crystal	symmetry	system	theory	remark	result
tetragonal AgV2Zr3	P4/mmm, #123	-	HSE	-	calculated E_gap 0.00 eV
SrHI	P4/nmm	sheet, 1 layer	HISS	-	IP 7.59 eV
FrNa2AsS4	I-42m	(100) surface, 10.8 Å film	HISS	-	calculated E_gap 3.75 eV
trigonal Zn4Sc3Si2	P31m, #157	Si-site Ge, substitution level 1/6	OFR2	doubtful: it includes the strain energy of another functional's geometry	ΔE_sub -0.09 eV
trigonal AlGaAs2	P3m1, #156	-	DFT-LDA	-	calculated largest gap near E_F 0.718 eV; calculated energy gap between occupied and unoccupied states 0.718 eV
Au4GeBi2	P21/m	neutral Au-on-Bi antisite (next to 6 Au and 1 Ge), 28-atom cell	r²SCAN	-	density of states within about 0.4 eV of the Fermi energy 0.381 states/eV per atom
trigonal Al2VTi3N2(11-20)	P3m1, #156	film thickness 4.4 Å	GGA-PBEsol	-	surface energy 2.42 J/m^2
tetragonal Zn4Pt5Fe(110)	P4/mmm, #123	film thickness 4.0 Å	GGA-PBEsol	-	net magnetic moment μ 0.35 μB/atom
K3Na2I5	Immm	S substituting for I (next to 4 K and 2 Na), 1 in 15	GGA-PBEsol	-	total spin moment m_s of the cell 1 Bohr magnetons
hexagonal SnTiZr	P-62m, #189	-	DFT-LDA	doubtful: it includes the strain energy of another functional's geometry	E_form -0.49 eV per atom
hexagonal SnSi2Ge3	P63mc, #186	neutral Si vacancy (site 2 of 2), 36-atom cell, μ_i = μ_i(pure element)	BEEF-vdW	doubtful: it includes the strain energy of another functional's geometry	energy of formation -0.09 eV
cubic SnNi2Yb	Pm-3m, #221	-	HSE	-	calculated E_gap 0.00 eV